{"compound": "2H-aluminum nitride", "system": "defect pair of B at the Al position and a N self-interstitial, charge +1, spin 1, about Cs symmetry, nucleus: Al with 4 N at 1.84 to 1.89 Å, 2.66 Å from the atom with the most spin, mean of 2 alike", "method": "HSE", "remark": "the ground state is unsure; the isotropic part lacks core polarization", "aluminum-27 A-tensor principal value closest to zero [MHz]": 20.3, "aluminum-27 A-tensor principal value ranked second by magnitude [MHz]": 20.7, "²⁷Al principal hyperfine constant A_ii (largest in magnitude) [MHz]": 33.6}
{"compound": "alpha-alumina", "space_group": "No. 167", "system": "defect pair of C at the O position and C at the O position, charge +1, spin 1/2, about C1 symmetry, nucleus: Al with 5 O at 1.86 to 1.98 Å and 1 C at 2.04 Å, 2.04 Å from the atom with the most spin", "method": "HSE", "remark": "the isotropic part lacks core polarization", "aluminum-27 A-tensor principal value closest to zero [MHz]": 63.0, "aluminum-27 A-tensor principal value ranked second by magnitude [MHz]": 63.4, "²⁷Al principal hyperfine constant A_ii (largest in magnitude) [MHz]": 79.9}